DFT results

* CsHoCdTe3 [Cmcm, no. 63], electron self-trapping: r2SCAN+rVV10 (remark: no self-trapped carrier was found) self-trapping energy E_ST 0.00 eV
* LiGa(NH2)4 [P2_1/c, no. 14]: r2SCAN+rVV10 exfoliation energy 16.8 meV Å⁻², per-atom exfoliation energy 23 meV/atom, single-layer ionization energy (IE) 4.91 eV, electron affinity (EA) of a single layer 1.12 eV, layer thickness z_max − z_min from atomic coordinates 5.71 Å